Computed values

ordered InP0.5As0.5 in P-4m2, no. 115 / r2SCAN+D3(BJ) / K0 66 GPa
In2BP2As in I-4m2, no. 119 / PBEsol / K0 80 GPa
W6PtAl in P-4m2, no. 115 / PET-OMat-S (machine-learned potential) / K0 260 GPa
ordered Hf1.5Zr1.5O in C2, no. 5 / SevenNet-l3i5 (machine-learned potential) / K0 136 GPa
CSi3O8 in C2/m, no. 12 / SevenNet-l3i5 (machine-learned potential) (remark: doubtful: it relaxed to a cell whose proportions differ from the given one's by over 8%) / K0 144 GPa
RuNiGe2 in P2_1, no. 4 / SevenNet-0 (machine-learned potential) / K0 133 GPa
WSiC2 in R3m, no. 160 / MACE-MPA-0 (machine-learned potential) / K0 176 GPa
Hf2ZrNiSi4 in Pm, no. 6 / MACE-MPA-0 (machine-learned potential) / K0 137 GPa
KNaSe in P4/nmm, no. 129, using the NaAgSe cell parameters / PBEsol / K0 68 GPa
HO in P41212 / LDA / K0 47 GPa; vs lab value: bulk modulus = 13.6 GPa (solid)
wurtzite CdTe in P63mc, started as wurtzite / Stillinger-Weber (force field) / K0 28 GPa; vs lab value: CdTe (phase not stated): bulk modulus = 42.4 GPa (298 K, adiabatic, from measured elastic constants)
HfVO4 in Pmn2_1, no. 31 / MACE-MPA-0 (machine-learned potential) / K0 193 GPa